An O atom (bonded to 2 In and 1 Ga; 3.55 Å from the defect) at an O vacancy (charge +2; the missing O was bonded to 1 In and 3 Ga; nearest metals Ga at 2.2 Å, Ga at 2.3 Å, Ga at 2.3 Å, In at 2.7 Å and Ga at 3.0 Å) in non-crystalline In-Ga oxide of metal composition In:Ga = 1:1 was studied in r2SCAN (remark: not checked against measurements; a learned potential made the glass; without the cell's charged background, about 0.2 eV higher per unit of positive charge; with the core hole its sign may differ), where its initial-state ΔBE(O 1s) vs. the O mean in the defect-free film equals -0.15 eV and its initial-state O 1s core-level shift (CLS) from the same atom's binding energy in the pristine structure equals 0.28 eV.
The model's only O atom bonded to two Al and two Ga in the amorphous Al2O3 in a stack of amorphous Al2O3 on amorphous InGaZnO4 was studied in PBEsol on HSE06 geometries (remark: atoms' shifts narrowly missed their lab check; one small model of the interface), where its O 1s ΔBE (initial state) vs. the a-Al$_{2}$O$_{3}$ interior average equals 1.20 eV.
Within r2SCAN, an O atom (bonded to 3 In and 1 Zn; 2.71 Å from the defect) at an O vacancy holding two H (charge +2; as one H on metal and a hydroxyl; the missing O was bonded to 4 In; nearest metals In at 1.9 Å, In at 2.0 Å, In at 2.4 Å, In at 2.6 Å and In at 3.3 Å) in non-crystalline In-Zn oxide of metal composition In:Zn = 2:1 (remark: not checked against measurements; a learned potential made the glass; includes a lasting rearrangement of the glass; without the cell's charged background, about 0.2 eV higher per unit of positive charge; with the core hole its sign may differ) is found to have an initial-state ΔBE(O 1s) vs. the O mean in the defect-free film of 0.37 eV and an initial-state O 1s core-level shift (CLS) from the same atom's binding energy in the pristine structure of 0.05 eV.
Within r2SCAN, an O atom (bonded to 1 In and 3 Zn; 3.22 Å from the defect) at an O vacancy holding two H (charge +2; as one H on metal and a hydroxyl; the missing O was bonded to 1 In and 3 Zn; nearest metals Zn at 1.7 Å, In at 1.9 Å, Zn at 2.2 Å, Zn at 2.7 Å and In at 3.3 Å) in non-crystalline In-Zn oxide of metal composition In:Zn = 1:2 (remark: not checked against measurements; a learned potential made the glass; without the cell's charged background, about 0.2 eV higher per unit of positive charge; with the core hole its sign may differ) is found to have an initial-state ΔBE(O 1s) vs. the O mean in the defect-free film of -0.09 eV and an initial-state O 1s core-level shift (CLS) from the same atom's binding energy in the pristine structure of 0.18 eV.
Within r2SCAN, an O atom (bonded to 1 In, 1 Ga and 1 Zn; 3.68 Å from the defect) at interstitial H (charge -1; as a hydroxyl; nearest metals Ga at 2.6 Å, Ga at 2.6 Å, Ga at 2.8 Å, Ga at 3.4 Å and Zn at 3.4 Å) in amorphous In-Ga-Zn oxide (In:Ga:Zn = 2:3:1) (remark: not checked against measurements; a learned potential made the glass; it may ionize in a larger cell; metals trap two of the electrons, and in HSE06 such forms are almost never as stable as charge +1; without the cell's charged background, about 0.2 eV higher per unit of positive charge; with the core hole its sign may differ) is found to have an initial-state ΔBE(O 1s) vs. the O mean in the defect-free film of -0.51 eV and an initial-state O 1s core-level shift (CLS) from the same atom's binding energy in the pristine structure of 0.04 eV.
An O atom (bonded to 1 In and 2 Ga; 2.98 Å from the defect) at an O vacancy holding one H (charge +1; as H on metal; the missing O was bonded to 1 In, 1 Ga and 1 Zn; nearest metals Ga at 1.9 Å, In at 2.2 Å, Zn at 2.2 Å, Ga at 3.4 Å and Ga at 3.6 Å) in amorphous In-Ga-Zn oxide (In:Ga:Zn = 1:4:1) was studied in r2SCAN (remark: not checked against measurements; a learned potential made the glass; without the cell's charged background, about 0.2 eV higher per unit of positive charge; with the core hole its sign may differ), where its initial-state ΔBE(O 1s) vs. the O mean in the defect-free film equals -0.06 eV and its initial-state O 1s core-level shift (CLS) from the same atom's binding energy in the pristine structure equals 0.10 eV.
Within r2SCAN, an O atom (bonded to 4 Zn; 2.71 Å from the defect) at an O vacancy (charge 0; the missing O was bonded to 4 Zn; nearest metals Zn at 1.4 Å, Zn at 1.4 Å, Zn at 1.7 Å, Zn at 3.1 Å and Zn at 3.4 Å) in non-crystalline Ga-Zn oxide of metal composition Ga:Zn = 1:2 (remark: not checked against measurements; a learned potential made the glass; with the core hole its sign may differ) is found to have an initial-state ΔBE(O 1s) vs. the O mean in the defect-free film of 0.00 eV and an initial-state O 1s core-level shift (CLS) from the same atom's binding energy in the pristine structure of -0.10 eV.
Within r2SCAN, an O atom (bonded to 2 In, 1 Ga and 1 Zn; to 1 In, 1 Ga and 1 Zn without the defect; 3.04 Å from the defect) at an O vacancy with one H 3.6 Å away (charge -1; as H on metal; the missing O was bonded to 2 In and 1 Zn; the metals nearest to the vacant site are Zn at 1.4 Å, Ga at 1.5 Å, In at 2.4 Å, Zn at 2.9 Å and Zn at 3.5 Å) in amorphous InGaZnO$_{4}$ quenched at 3 K/ps (remark: not checked against measurements; a learned potential made the glass; metals trap two of the electrons, and in HSE06 such forms are almost never as stable as charge +1; without the cell's charged background, about 0.2 eV higher per unit of positive charge; with the core hole its sign may differ) is found to have an initial-state ΔBE(O 1s) vs. the O mean in the defect-free film of -0.14 eV and an initial-state O 1s core-level shift (CLS) from the same atom's binding energy in the pristine structure of 0.40 eV.